First-principles data

CaAg4P2 [P42/mnm, #136], (001) face, thickness t = 8.2 Å
functional: v2-sregTM
computed band gap: 0.0 eV

Hf3NbCo2 [P4/mmm, #123]
functional: HSE06
computed band gap: 0.0 eV

potassium nitrite (KNO2) [P21/c, #14], (001) face, thickness t = 10.1 Å
functional: HSE06
computed band gap: 4.5 eV

SrAu2Ga2Sn [P-3m1, #164], (11-20) face, thickness t = 9.0 Å
functional: HSE06
computed band gap: 0.0 eV

Sr2Ga2Al [C2/m, #12]
functional: HSE06
computed band gap: 0.0 eV

ordered Mg2Sn0.5Ge0.5O4 [Cm, #8]
functional: PBEsol
computed band gap: 2.8 eV

TiV2Ir [F-43m, #216]
functional: PBEsol
computed band gap: 0.0 eV

Nb6ZrV2Cr3 [Cmmm]
functional: PBEsol
computed band gap: 0.0 eV

MgSn5 [P-62m, #189], (10-10) face, thickness t = 19.7 Å
functional: PBEsol
computed band gap: 0.0 eV

LaTi2Ga4 [I4/mmm, #139]
functional: LDA
computed band gap: 0.0 eV

zeta′-Ag2Ga
functional: r2SCAN-L
computed band gap: 0.0 eV

full-Heusler TiMn2Al, (110) face, thickness t = 8.3 Å
functional: PBEsol+DMFT
computed band gap: 0.0 eV

avogadrite (potassium fluoborate) [Pnma, #62], (100) face, thickness t = 13.0 Å
functional: HSE06
computed band gap: 9.1 eV

KHg4Bi2As [P4/mmm]
functional: HSE06
computed band gap: 0.0 eV

silicon diselenide (SiSe2) [P-4m2, #115]
functional: HSE06+D3
computed band gap: 1.9 eV
expt.: SiSe2 (phase not stated): band gap 2.4 eV

Y2PdGe [Amm2, #38]
functional: rMS-RPBEl
computed band gap: 0.0 eV

MgIn2As2 [P63/mmc, #194], (11-20) face, thickness t = 8.1 Å
functional: LDA
computed band gap: 0.0 eV

Pt2Zn4AlSi [P-6m2, #187], (11-20) face, thickness t = 8.4 Å
functional: HSE06
computed band gap: 0.0 eV

Ag3Al [C2/c], (001) surface, 9.4 Å film
functional: HSE06
computed band gap: 0.0 eV

layered LiRhO2, (11-20) face, thickness t = 9.1 Å
functional: TASK
computed band gap: 0.2 eV

Sc4HfRu [P4/mmm], (110) surface, 4.5 Å film
functional: HSE06
computed band gap: 0.0 eV

SrMnRhGe2 [I-4m2, #119]
functional: PBEsol
computed band gap: 0.0 eV

Nb4CuGaC2 [P-6m2, #187]
functional: r²SCAN
computed band gap: 0.0 eV

NiBi2F8 [C2/m, #12]
functional: LDA+U
remark: not the ground state
computed band gap: 3.6 eV

RuPt5 [P4/mmm, #123], (110) face, thickness t = 7.7 Å
functional: HSEsol
computed band gap: 0.0 eV

silver sulphite (Ag2SO3) [P21/c, #14], (001) face, thickness t = 9.4 Å
functional: WC
computed band gap: 2.7 eV
expt.: bulk Ag2SO3 (P21/c): optical gap 3.31 eV (powder, UV-vis diffuse reflectance)

ordered Hf0.5Ti0.5B2 [I-4m2, #119]
functional: HSE03
computed band gap: 0.0 eV

K3ScH5F [P1, #1]
functional: HSE06
computed band gap: 4.4 eV

zinc-blende cadmium selenide
functional: HSE06@PBE
computed band gap: 1.3 eV
expt.: band gap 1.7 eV (zincblende, 300 K)

LaBiO3 [Pnma, #62], (100) face, thickness t = 9.7 Å
functional: HSE06
computed band gap: 3.3 eV

LaPtGe3 [I4mm, #107]
functional: r²SCAN
computed band gap: 0.0 eV

AuCuGa2O4 [P-6m2, #187]
functional: HSE06
computed band gap: 1.5 eV